Task: estimate the DFT-r2SCAN result for Nb5Ga (space group P2/m) (-1.5% uniaxial strain along [100]).
Answer: density of states within about 0.2 eV of the Fermi level 0.867 states/eV per atom

Q: What does DFT-PBEsol give for rhombohedral Au2CuAg2Sn (space group R3m, no. 160)?
A: The density of states within about 0.2 eV of the Fermi level is 0.345 states/eV per atom.

Q: What does DFT-r2SCAN give for trigonal ZrHf3Al2C2 (space group P3m1, no. 156) (at the lattice parameters of ZrNb3Al2C2)?
A: The density of states within about 0.2 eV of the Fermi level is 0.334 states/eV per atom.

Task: estimate the TM result for GeSnS3Te (space group P3m1) (-1.5% biaxial strain in the (0001) plane, other dimensions held).
Answer: density of states within about 0.2 eV of the Fermi level 0.321 states/eV per atom

Q: What does DFT-r2SCAN give for hexagonal Hf2GaN (space group P63/mmc, no. 194) (ε_[1-100] = +1.5%, uniaxial) (remark: doubtful)?
A: The density of states within about 0.2 eV of the Fermi level is 0.290 states/eV per atom.

Q: What does r²SCAN+SOC give for delafossite PdCoO2 (space group R-3m) (-1.2% biaxial strain in the (0001) plane)?
A: The density of states within about 0.2 eV of the Fermi level is 0.121 states/eV per atom, the energy relative to the unstrained cell is 3.933 meV/atom and the mean in-plane stress, positive in tension is -5.258 GPa.

Task: estimate the PBEsol+SOC result for Nb6SnBi (space group Pm-3).
Answer: density of states within about 0.2 eV of the Fermi level 1.224 states/eV per atom

Task: estimate the DFT-PBEsol result for tetragonal RuCuZn (space group P4/nmm, no. 129).
Answer: density of states within about 0.2 eV of the Fermi level 0.472 states/eV per atom, shear modulus (Hill average) 81.24 GPa, Young's modulus (Hill average) 211.5 GPa, elastic constant C11 324.1 GPa, elastic constant C12 100.9 GPa and elastic constant C13 152.9 GPa

Task: estimate the DFT (LDA) result for tetragonal SrYCd4 (space group I-4m2, no. 119) (at the lattice parameters of SrYGa4).
Answer: density of states within about 0.2 eV of the Fermi level 0.820 states/eV per atom

Task: estimate the r²SCAN-L result for AlB2-type TiB2 (space group P6/mmm, no. 191) ((10-10) in-plane biaxial strain of +2.4%).
Answer: density of states within about 0.2 eV of the Fermi level 0.147 states/eV per atom, energy relative to the unstrained cell 17.74 meV/atom and mean in-plane stress, positive in tension 13.71 GPa

Task: estimate the rVV10 result for trigonal VZrS3Te (space group P3m1, no. 156).
Answer: density of states within about 0.2 eV of the Fermi level 0.478 states/eV per atom, spin polarisation near the Fermi level 66.45 %, shear modulus (Hill average) 19.41 GPa, Young's modulus (Hill average) 49.19 GPa, elastic constant C11 98.15 GPa and elastic constant C12 32.74 GPa

Task: estimate the DFT-r2SCAN result for cubic AgLa (space group Pm-3m, no. 221).
Answer: density of states within about 0.2 eV of the Fermi level 0.845 states/eV per atom and mean Fermi velocity 5.283 10⁵ m/s